Simulation summary

Calculations on LaCoGe (P4/nmm, tetragonal) (non-spin-polarized) with r²SCAN yield a formation enthalpy of -0.54 eV/atom.